Vac_Ta in fergusonite O4TaY (C2/c) was studied in r²SCAN with HSE06 band edges (remark: further charges may be stable), where its transition level above valence band (-1/-5) equals 2.58 eV and its transition level below conduction band (-1/-5) equals 3.14 eV.
Within r²SCAN with HSE06 band edges, Sn_Bi in Bi2CaHfO6 (R3) (3a (0, 0, 0.71)) is found to have a transition level above valence band (+1/-1) of 2.28 eV and a transition level below conduction band (+1/-1) of 2.00 eV.